## AlH(acac)* → AlH* + acac* on Co(0001), acac: acetylacetonate
rev-vdW-DF2 results
Al-O distance in the transition state (breaking bond): 2.73 Å
magnitude of the transition state's imaginary frequency (rigid slab): 80 cm-1
net Bader charge on the adsorbate in the transition state: -0.21 e
zero-point correction to the forward barrier: -0.09 eV